ordered Sn$_{0.75}$Ge$_{0.25}$Br$_{2}$ (space group R$\bar{3}$m, #166) by r2SCAN+rVV10 → energy offset between the first and second valence bands 0.00 eV
IrLa$_{6}$Cl$_{11}$ (space group C2/m, #12) by r2SCAN+rVV10 → energy offset between the first and second valence bands 0.15 eV
CaLi$_{2}$Rb$_{2}$Br$_{6}$ (space group C2/m, #12) by r2SCAN+rVV10 → energy offset between the first and second valence bands 0.05 eV
ordered Ba$_{0.2}$Sr$_{0.8}$S (space group Immm, #71) by r2SCAN+rVV10 → energy offset between the first and second valence bands 0.00 eV
Tb(OH)2Br (space group P21/m) by r2SCAN+rVV10 → energy offset between the first and second valence bands 0.10 eV
SnAgY$_{3}$S$_{7}$ (space group P6$_{3}$, #173) by r²SCAN → energy offset between the first and second valence bands 0.00 eV
InCaCsCl$_{6}$ (space group P312, #149) by r2SCAN+rVV10 → energy offset between the first and second valence bands 0.00 eV
BaCa2Sb2 (space group P-3m1) by r2SCAN+rVV10 → energy offset between the first and second valence bands 0.14 eV
HgBa$_{2}$S$_{5}$ (space group Pnma, #62) by r2SCAN+rVV10 → energy offset between the first and second valence bands 0.00 eV
C$_{16}$H$_{14}$N$_{2}$O$_{4}$S (space group P$\bar{1}$, #2) by r2SCAN+rVV10 → energy offset between the first and second valence bands 0.00 eV
K2CuAsBr6 (space group Fm-3m) by r2SCAN+rVV10 → energy offset between the first and second valence bands 0.49 eV
SnYNaCl$_{6}$ (space group P$\bar{3}$1c, #163) by r2SCAN+rVV10 → energy offset between the first and second valence bands 0.50 eV